Calculated properties

ZrFeC2 (P4/nmm) by r2SCAN -> lowest optical phonon frequency at Γ (imaginary shown as negative) 117.3 cm⁻¹
TaFe₆In (P4/mmm, #123) by PET-OMat-S (machine-learned potential) -> lowest optical phonon frequency at Γ (imaginary shown as negative) 93.87 cm⁻¹
ZnAl₃AsTe₄ (P1, #1) by PET-OMAD-S (machine-learned potential) -> lowest optical phonon frequency at Γ (imaginary shown as negative) 45.43 cm⁻¹
ScGa₂Al₂ (I4/mmm, #139) by SevenNet-l3i5 (machine-learned potential) -> lowest optical phonon frequency at Γ (imaginary shown as negative) 74.49 cm⁻¹
rock salt TlCl (Fm3̄m, #225), (110) in-plane biaxial strain of +2%, no out-of-plane cell relaxation by PET-OMat-S (machine-learned potential) -> lowest optical phonon frequency at Γ (imaginary shown as negative) 42.27 cm⁻¹
NbS₂, 2D form by SevenNet-0 (machine-learned potential) -> lowest optical phonon frequency at Γ (imaginary shown as negative) 134.3 cm⁻¹
AgRa2ReO6 (Fm-3m) by PET-MAD-S 1.6 (machine-learned potential) -> lowest optical phonon frequency at Γ (imaginary shown as negative) -84.10 cm⁻¹
Ba₃Sr₃Pb₂SbGe₃ (C2, #5) by PBEsol -> lowest optical phonon frequency at Γ (imaginary shown as negative) 44.22 cm⁻¹
CaRh₃Ge₂ (P6/mmm, #191) by HSE06 -> lowest optical phonon frequency at Γ (imaginary shown as negative) 67.15 cm⁻¹
NpPt (Cmcm, #63), (001) plane strained biaxially by +2% by PET-OMat-S (machine-learned potential) -> lowest optical phonon frequency at Γ (imaginary shown as negative) 49.53 cm⁻¹
Mg₂ScTaO₆ (R3, #146) by MACE-MPA-0 (machine-learned potential) -> lowest optical phonon frequency at Γ (imaginary shown as negative) 185.2 cm⁻¹
Sr₃RhC₃P₂N (Pm, #6) by PBEsol -> lowest optical phonon frequency at Γ (imaginary shown as negative) 49.82 cm⁻¹